Calculated properties

## In2Ga2STe5 in Cm, no. 8, neutral S-on-Te antisite (S_Te) (next to 1 Ga and 2 In), cell size N_atoms = 30
GGA-PBEsol results
average DOS within approximately ±0.4 eV of the Fermi level: 0.099 states/eV per atom